Simulation summary

At the HSE level, neutral ruthenium on the scandium site in ScRu₂Ge₂ [I4/mmm] (25-atom simulation cell, with respect to the elemental phases) (remark: doubtful: it includes the strain energy of another functional's geometry) shows a formation energy of 4.38 eV.